formula & symmetry & method & remark & energy of mixing from Sc4TaN5 and Sc4TaP5 in the Immm structure [meV/atom] \\
\hline
orthorhombic Sc₄TaP₄N & #71 & r²SCAN & doubtful: the cell and its end members may not have kept one structure & 171.2 \\